1. SnTe (tin monotelluride) (P6_3/mmc): PBEsol+SOC (remark: doubtful: it includes the strain energy of another functional's geometry) energy relative to the I4/mmm structure -24.51 meV/atom
2. HfPd2Cu (P4/mmm): WC (remark: doubtful: it includes the strain energy of another functional's geometry) energy relative to the I4/mmm structure 84.36 meV/atom